At the CCSD(T)//ωB97X-D3(BJ) level, the gas-phase dissociation Sn(OMe)4 → Sn(OMe)3 + OCH3 (remark: not checked against measurements) shows a bond cleavage energy at 0 K of 3.27 eV.
According to ωB97M-V//ωB97X-D3(BJ), the gas-phase dissociation Hf(SiH3)(NMe2)3 → Hf(NMe2)3 + SiH3 (remark: not checked against measurements) has a bond cleavage energy at 0 K of 3.20 eV.
According to PBE0-D3(BJ)//ωB97X-D3(BJ), the gas-phase dissociation BMe2(CH2Ph) → BMe(CH2Ph) + CH3 (remark: not checked against measurements) has a bond cleavage energy at 0 K of 4.31 eV.
According to PBE0-D3(BJ)//ωB97X-D3(BJ), the gas-phase dissociation Y(OH)(OiPr)2 → Y(OH)(OiPr) + OiPr (remark: not checked against measurements) has a bond cleavage energy at 0 K of 4.59 eV.
According to B2GP-PLYP-D3(BJ)//ωB97X-D3(BJ), the gas-phase dissociation InCl2(iPr-amd) → InCl(iPr-amd) + Cl (iPr-amd: N,N'-diisopropylacetamidinato) (remark: not checked against measurements) has a bond cleavage energy at 0 K of 4.06 eV.
At the B2GP-PLYP-D3(BJ)//ωB97X-D3(BJ) level, the gas-phase dissociation IrCp(vtms)(CO) → Ir(vtms)(CO) + Cp (vtms: vinyltrimethylsilane) (remark: not checked against measurements) shows a bond cleavage energy at 0 K of 4.33 eV.
According to CCSD(T)//ωB97X-D3(BJ), the loss of SiH3 from Nb(SiH3)F4 to give NbF4 in the gas phase (remark: not checked against measurements) has a bond cleavage energy at 0 K of 1.82 eV.
At the PBE0-D3(BJ)//ωB97X-D3(BJ) level, the gas-phase dissociation AlMe2(hmds) → AlMe(hmds) + CH3 (hmds: bis(trimethylsilyl)amido) (remark: not checked against measurements) shows a bond cleavage energy at 0 K of 3.47 eV.
At the PBE0-D3(BJ)//ωB97X-D3(BJ) level, the gas-phase dissociation Ru(vtms)(CO)3 → Ru(vtms)(CO)2 + CO (vtms: vinyltrimethylsilane) (remark: not checked against measurements) shows a bond cleavage energy at 0 K of 1.50 eV.
According to PBE0-D3(BJ)//ωB97X-D3(BJ), the gas-phase dissociation CoCp(chd) → Co(chd) + Cp (chd: 1,3-cyclohexadiene) (remark: not checked against measurements; the double hybrid and the other functionals disagree; a ground state's spin is unsure) has a bond cleavage energy at 0 K of 4.00 eV.
At the CCSD(T)//ωB97X-D3(BJ) level, the gas-phase dissociation BCl2(OtBu) → BCl(OtBu) + Cl (remark: not checked against measurements) shows a bond cleavage energy at 0 K of 5.04 eV.
At the ωB97M-V//ωB97X-D3(BJ) level, the gas-phase reaction WOCl4(C4H8O) → WOCl4 + C4H8O (thf: tetrahydrofuran) (remark: not checked against measurements) shows a bond cleavage energy at 0 K of 0.93 eV.
At the r2SCAN-D4//ωB97X-D3(BJ) level, the gas-phase dissociation CrCp(NH2) → CrCp + NH2 (remark: not checked against measurements) shows a bond cleavage energy at 0 K of 3.73 eV.
According to ωB97M-V//ωB97X-D3(BJ), the gas-phase dissociation MgCp(CF3) → Mg(CF3) + Cp (remark: not checked against measurements) has a bond cleavage energy at 0 K of 3.67 eV.
According to ωB97M-V//ωB97X-D3(BJ), the gas-phase dissociation CoH(cod) → Co(cod) + H (cod: 1,5-cyclooctadiene) (remark: not checked against measurements; a ground state's spin is unsure; spin-contaminated) has a bond cleavage energy at 0 K of 2.81 eV.
According to B2GP-PLYP-D3(BJ)//ωB97X-D3(BJ), the gas-phase dissociation Ti(CH2tBu)Cl3 → TiCl3 + CH2tBu (remark: not checked against measurements) has a bond cleavage energy at 0 K of 2.31 eV.